Calculated properties

| Formula | Symmetry | Case | Functional | Remark | Result |
|---|---|---|---|---|---|
| α-cristobalite silicon dioxide | - | - | r2SCAN meta-GGA | - | median energy of the optical transitions 14.33 eV |
| hexagonal ScAl2P3 | P-6m2, hexagonal | neutral missing Al atom, 24-atom cell | LAK | - | density of states within about 0.4 eV of the Fermi level 0.443 states/eV per atom |
| trirutile zinc tantalate | - | Re dopant on a Ta site, 1 in 8 | rVV10 | - | net spin moment of the cell 1.999 μB; largest spin moment on one atom 1.456 μB |
| cubic YIrZn4 | F-43m, cubic | - | B3PW91 | - | computed widest gap near the Fermi level 1.433 eV; computed gap between filled and empty levels 1.433 eV |
| trigonal Hf2S (dihafnium sulfide) | P-3m1, trigonal | - | TM | - | density of states within about 0.4 eV of the Fermi level 0.306 states/eV per atom |
| tetragonal RuRhPt2Al4 | P4mm, tetragonal | (110) surface, 4.3 Å film | r²SCAN+SOC | doubtful | density of states within about 0.2 eV of the Fermi level 0.549 states/eV per atom |
| AlB2-type hafnium diboride | P6/mmm, hexagonal | Zr dopant on a Hf site, 1 in 8 | r2SCAN meta-GGA | - | substitution energy 0.02 eV |
| tetragonal Ga2S2Te | I4_1md, tetragonal | - | GW (G0W0@r²SCAN) | - | computed band gap 3.59 eV |
| tetragonal BaGa3Al4 | P4/mmm, tetragonal | Si dopant on a Ga site (8-fold site), 1 in 24 | SevenNet-0 (machine-learned potential) | - | substitution energy 0.23 eV |
| orthorhombic In2VO5 | Cmcm, orthorhombic | (010) surface, 10.7 Å film | HISS | - | magnetic moment 0.12 μB/atom |
| BaGa2O4 | P6322 | - | SOGGA11 | - | formation energy -1.85 eV/atom |
| Ba2AgPd3Zn4 | C222 | - | r²SCAN+SOC | - | density of states within about 0.4 eV of the Fermi level 0.409 states/eV per atom |
| PdSi3P2 | P1 | Ge substituting for Si (site 6 of 6), 1 in 18 | HSE06 hybrid DFT | - | computed widest gap near the Fermi level 0.337 eV; computed gap between filled and empty levels 0.337 eV |
| MoWRu6Ge8 | R3 | - | MACE-MPA-0 (machine-learned potential) | - | volume 14.7 Å³/atom |
| monoclinic Ba4Si2Te7S | Pm, monoclinic | - | PET-OMat-S (machine-learned potential) | - | shear modulus (Hill average) 9.88 GPa; Young's modulus (Hill average) 25.87 GPa; highest zone-centre vibration of the computed cell 453.2 cm⁻¹; energy of mixing from Ba2SiS4 and Ba2SiTe4 in the Ama2 structure -14.85 meV/atom; Poisson's ratio (Hill average) 0.309; longitudinal speed of sound in a polycrystal 2.761 km/s |
| Zr3C | - | (11-20) film, about 8 Å thick | HSE06 hybrid DFT | - | work function 3.07 eV |